Calculated properties

## Se4N4 in C2/c
r²SCAN+rVV10 results
shear modulus: 8 GPa
Young's modulus: 20 GPa

## barium hafnium selenide Ba3Hf2Se7 in I4/mmm
r²SCAN+rVV10 results
shear modulus: 29 GPa
Young's modulus: 75 GPa

## CaAl2Sb2O7 in R32
r²SCAN+rVV10 results
shear modulus: 30 GPa
Young's modulus: 79 GPa

## Hf3Cu3N in Fd-3m
DFT (r2SCAN) results
shear modulus: 90 GPa
Young's modulus: 230 GPa

## Pt2Mo-type MoNi2 in Immm
r²SCAN+rVV10 results
shear modulus: 106 GPa
Young's modulus: 281 GPa

## scandium rhodium molybdenum oxide Sc15RhMo8O48 in Fmm2
DFT (r2SCAN) results
shear modulus: 89 GPa
Young's modulus: 232 GPa

## intermetallic Pt2Cu2Be in I4/mmm
DFT (r2SCAN) results
shear modulus: 80 GPa
Young's modulus: 213 GPa

## intermetallic Hf4CoBi2 in I4/mcm
DFT (r2SCAN) results
shear modulus: 56 GPa
Young's modulus: 139 GPa

## Ta3VCr7Al in P3m1
DFT (r2SCAN) results
shear modulus: 86 GPa
Young's modulus: 229 GPa

## intermetallic GdAu2 in I4/mmm
DFT (r2SCAN) results
shear modulus: 33 GPa
Young's modulus: 90 GPa

## intermetallic La3PdCu3 in Imm2
DFT (r2SCAN) results
shear modulus: 14 GPa
Young's modulus: 37 GPa

## cobalt hydride Co6H in P-31m
DFT (r2SCAN) results
shear modulus: 108 GPa
Young's modulus: 278 GPa

## BaSiP2 in I-42d
DFT (r2SCAN) results
shear modulus: 32 GPa
Young's modulus: 80 GPa

## ScTi4N5 in C2/m
DFT (r2SCAN) results
shear modulus: 192 GPa
Young's modulus: 468 GPa

## intermetallic HgTl6 in R-3
r²SCAN+rVV10 results
shear modulus: 3 GPa
Young's modulus: 10 GPa

## calcium gallium oxide CaGa2O4 in P21
DFT (r2SCAN) results
shear modulus: 39 GPa
Young's modulus: 95 GPa